Task: estimate the PBEsol result for a slab cut parallel to the (111) plane of Mo (molybdenum) (about 10 Å thick, with Nb for the outermost Mo).
Answer: work function 3.65 eV